Simulation summary

formula  case  method  remark  d(C_ads–Hf_surf), shortest [Å]  Q$_{Bader}$(adsorbate) [e]
amorphous HfO$_2$ surface bearing 6.7 OH groups per nm²  3-hexyne adsorbed, simulation cell cross-section 1.19 nm²  r2SCAN+rVV10  one patch of a glass that a learned potential made  2.91  0.02